Within r2SCAN+rVV10, C16H18CuN4O12 (P-1) is found to have an electron mass (at 12° from [110]) of 2.4 m_e, an electron mass (at 11° from [1−10]) of 3.5 m_e and an electron mass (at 2° from the normal to the ab plane) of 23 m_e.
Within r2SCAN, Na2LiUSe4 (Fmmm) is found to have an electron mass (along c) of 6.0 m_e, an electron mass (along a) of 7.6 m_e and an electron mass (along b) of 40 m_e.
Within r2SCAN+rVV10, Sb2AsS2 (C2/m) is found to have an electron mass (at 6° from a) of 0.084 m_e, an electron mass (along b) of 0.87 m_e and an electron mass (at 6° from the normal to the ab plane) of 1.1 m_e.
C14H10N4O4 (P-1) was studied in r2SCAN+rVV10, where its electron mass (at 6° from the normal to the bc plane) equals 3.0 m_e, its electron mass (at 6° from b) equals 7.1 m_e and its electron mass (at 5° from the normal to the ab plane) equals 38 m_e.
Within r2SCAN, K4Mo5O15(SeO3)2·2H2O (C2) is found to have an electron mass (at 19° from the normal to the bc plane) of 28 m_e and an electron mass (at 19° from c) of 44 m_e.
Ac2MgGeO6 (P4/mmm) was studied in r2SCAN, where its electron mass (in the ab plane) equals 0.49 m_e and its electron mass (along c) equals 0.47 m_e.
Ca3YbN2I2 (P3m1) was studied in r2SCAN, where its electron mass (in the ab plane) equals 0.59 m_e and its electron mass (along c) equals 2.3 m_e.
BaBeNpS4 (P21/m) was studied in r2SCAN, where its electron mass (along b) equals 6.2 m_e and its electron mass (at 21° from [10−1]) equals 26 m_e.
Within r2SCAN+U, CoGaRhO4 (P4122) is found to have an electron mass (in the ab plane) of 0.57 m_e and an electron mass (along c) of 3.9 m_e.
TlPm(SO4)2 (C2/m) was studied in r2SCAN, where its electron mass (along b) equals 0.59 m_e, its electron mass (at 14° from the normal to the ab plane) equals 0.94 m_e and its electron mass (at 14° from a) equals 1.7 m_e.
Within r2SCAN+rVV10, Pm2GeI2 (P-3m1) is found to have an electron mass (in the ab plane) of 0.21 m_e and an electron mass (along c) of 1.2 m_e.
Within r2SCAN+U, Fe2ScOsO8 (Cmmm) is found to have an electron mass (along c) of 0.80 m_e, an electron mass (along b) of 1.3 m_e and an electron mass (along a) of 2.5 m_e.
K3Mg2H7 (I4/mmm) was studied in r2SCAN, where its electron mass (in the ab plane) equals 0.65 m_e and its electron mass (along c) equals 0.90 m_e.
Within r2SCAN+rVV10, RbBe2Br5 (C2) is found to have an electron mass (at 5° from [10−1]) of 0.34 m_e, an electron mass (along b) of 0.38 m_e and an electron mass (at 26° from [101]) of 0.43 m_e.
Rb2CaBe2Se4 (C2/m) was studied in r2SCAN+rVV10, where its electron mass (along b) equals 0.25 m_e, its electron mass (along c) equals 0.61 m_e and its electron mass (normal to the bc plane) equals 1.1 m_e.
Within r2SCAN+rVV10, C11H11F3N2O4S (P-1) is found to have an electron mass (at 8° from c) of 12 m_e and an electron mass (at 5° from a) of 33 m_e.